Simulation summary

formula, space group, case, measured, theory, remark, result
ZrVO4, C2/m, "neutral O vacancy (site 1 of 4), 36-atom cell", -, GGA-PBEsol, -, M_tot per cell 8 μB; largest on-site spin moment 1.065 μB
AlSiO₃, #162, -, -, HSE, -, formation energy per atom -2.9 eV atom⁻¹
BiFeSbF₈, #8, -, -, revPBE0, -, largest on-site spin moment 3.750 μB
Cu₅Pd₃, #65, "neutral copper vacancy defect (site 3 of 3), 32-atom cell, Pd-rich growth conditions", -, HSE, doubtful: it includes the strain energy of another functional's geometry, formation enthalpy 0.9 eV
Pt₃Co, #139, -, "Pt3Co (Cu3Au type, Pm-3m): ordered moment = 1.64 μB (for Co, atomically ordered)", r²SCAN, -, DOS within ~0.4 eV of EF 1.000 states/eV per atom; spin polarization around the Fermi energy -25.11 %; largest on-site spin moment 2.194 μB
AlCsH₂, #63, -, -, r²SCAN, -, average electron effective mass 0.29 m₀
In₇As₅Sb₂, #119, "neutral arsenic-on-antimony antisite defect, simulation box of 28 atoms", -, HSE, -, calculated HOMO-LUMO energy gap ΔEHL 0.101 eV
Ni₄Sc₃Ge₄, #71, "neutral scandium vacancy defect (6-fold site), 33-atom supercell, elemental reference states", -, GGA-PBEsol, -, formation enthalpy 3.3 eV
tritin tetroxide (Sn₃O₄), #55, "(100) surface, 18.2 Å thick layer", -, r²SCAN, -, conduction band minimum below the vacuum level 4.2 eV
AlTaTiC, #187, -, -, PBEsol+DMFT, -, maximum long-time d-shell magnetic moment in the paramagnetic phase 0.046 μB; largest unscreened (instantaneous) d-shell local moment 1.550 μB
SrCa3Au4, P4/mmm, "neutral Ca vacancy (site 2 of 3), 32-atom cell", -, r²SCAN, -, average nearest-neighbor outward relaxation at the defect site 0.035 Å; largest displacement magnitude among host-lattice atoms 0.223 Å
Ba₄GeBr₄, #12, "neutral barium vacancy defect (next to 5 Br and 1 Ge), 27-atom supercell, elemental reference states", -, GGA-PBEsol, -, formation enthalpy 2.3 eV
Sn₃Ge₂Si₃, #25, "neutral interstitial copper atom, simulation box of 32 atoms", -, AM05, -, calculated HOMO-LUMO energy gap ΔEHL 0.000 eV
strontium phosphide (Sr₃P₂), #164, "(101̄0) surface, 13.2 Å thick layer", -, HISS+SOC, -, conduction band minimum below the vacuum level 3.2 eV
AlCr₈Zr₃, #156, "substitutional hafnium impurity at the zirconium site (next to 12 Cr and 4 Zr), site fraction 1/9", -, GGA-PBEsol, -, DOS within ~0.4 eV of EF 0.988 states/eV per atom
Y₂MgTe₄ (001) surface, #12, 13.1 Å thick layer, -, r²SCAN, -, conduction band minimum below the vacuum level 4.4 eV
VNi3, Pmmn, "(001) surface, 8.7 Å film", -, HSE, -, DOS within ~0.2 eV of EF 0.566 states/eV per atom
RuYSb₂, #129, -, -, GGA-PBEsol, -, calculated band gap 0.0 eV
LuYO4, -, "(010) film, about 7 Å thick (on the ordered crystal's own axes), with Sc for the outermost Lu", -, HSE, -, calculated band gap 4.1 eV
Ni₅Sb₂, #2, "substitutional bismuth impurity at the antimony site (10-fold site), site fraction 1/8", -, HSE12, -, DOS within ~0.4 eV of EF 0.386 states/eV per atom
Ga₂TeSe, #2, "neutral selenium-on-gallium antisite defect (site 4 of 4), 32-atom supercell, elemental reference states", -, r2SCAN+D3(BJ), doubtful: it includes the strain energy of another functional's geometry, formation enthalpy 1.9 eV
LaRhAsO, P4/nmm, "(100) surface, 6.1 Å film", -, AM05, doubtful: it includes the strain energy of another functional's geometry, surface energy γ 1.2 J/m2
Y2CrMnO6, P21/c, "neutral Mn-on-Y antisite, 40-atom cell, from the pure elements", -, HSE, not the ground state; doubtful: it includes the strain energy of another functional's geometry, formation enthalpy 6.0 eV
Ti4GaN2, Cmcm, -, -, DFT-LDA, -, DOS within ~0.4 eV of EF 0.486 states/eV per atom